{"compound": "tetragonal Sr₂YFe₃O₈", "space_group": "P4/mmm", "method": "r²SCAN", "volumetric mass density [g/cm3]": 5.37, "energy relative to the most stable decomposition products [meV per atom]": -12, "E_coh [eV/atom]": 5.73}
{"compound": "orthorhombic Cu₁₆Cd₇NiSn₈Te₁₆S₁₆", "space_group": "Fmm2", "method": "r²SCAN+rVV10", "formation energy from the elements [eV/atom]": -0.33}